Simulation summary

Compound & Case & Functional & Result \\
\hline
VO2(C2H4O2)2(H2O)2⁺ (aq) & distorted octahedral, singlet, ligand bound by 2 carboxyl O, protonated at carboxyl O ×2; ligand, in any protonation state: acetate & ωB97M-V/SMD//B3LYP-D4 with no outer waters & highest occupied orbital eigenvalue εH -10.938 eV; ε_LUMO (orbital may be diffuse) -0.639 eV; continuum solvation free energy ΔG_solv -306.9 kJ/mol; dipole moment relative to the centre of mass 7.77 D \\
aqueous [TiF(OH)3(H2O)2]⁻ & distorted octahedral, doublet & ωB97M-V/SMD//B3LYP-D4 with no outer waters & highest occupied orbital eigenvalue εH -6.832 eV; ε_LUMO (orbital may be diffuse) 0.672 eV; continuum solvation free energy ΔG_solv -388.9 kJ/mol; dipole moment relative to the centre of mass 11.34 D \\
[Co(C6H18N4)(H2O)2]²⁺(aq) & octahedral, quartet, ligand bound by 4 amine N; ligand, in any protonation state: triethylenetetramine & ωB97M-V/SMD//B3LYP-D4 with no outer waters & highest occupied orbital eigenvalue εH -9.016 eV; ε_LUMO (orbital may be diffuse) 0.659 eV; continuum solvation free energy ΔG_solv -768.2 kJ/mol; dipole moment relative to the centre of mass 3.02 D \\
[WF4(OH)2]2− in water & octahedral, triplet & ωB97M-V/SMD//B3LYP-D4 with no outer waters & highest occupied orbital eigenvalue εH -6.534 eV; ε_LUMO (orbital may be diffuse) 1.013 eV; continuum solvation free energy ΔG_solv -871.1 kJ/mol; dipole moment relative to the centre of mass 4.88 D \\
uncharged aqueous species [Sn(C3H2O4)2(H2O)2] & octahedral, singlet, ligand bound by 4 carboxyl O; ligand, in any protonation state: malonate & ωB97M-V/SMD//B3LYP-D4 with no outer waters & highest occupied orbital eigenvalue εH -10.429 eV; ε_LUMO (orbital may be diffuse) 0.105 eV; continuum solvation free energy ΔG_solv -276.4 kJ/mol; molecular electric dipole moment 16.92 D \\